crystal, theory, calculated E_gap [eV]
antifluorite disodium telluride, PBE0@PBE, 3.51